Computed values

Formula & Space group & Functional & Result \\
\hline
As5Te7At & Cm & r2SCAN+rVV10 & average Bader volume of As 21.9 Å^3; average Bader volume of Te 35.0 Å^3; average Bader volume of At 39.8 Å^3 \\
Os2FeK3O9 & P-3m1, No. 164 & r2SCAN+U & 3p orbital population per K atom (occupied states) 5.9; centre of gravity of the occupied K 3p states with respect to the Fermi energy -12.46 eV; 3d orbital population per Fe atom (occupied states) 5.7; centre of gravity of the occupied Fe 3d states with respect to the Fermi energy -6.57 eV; 5d orbital population per Os atom (occupied states) 5.1; centre of gravity of the occupied Os 5d states with respect to the Fermi energy -5.62 eV \\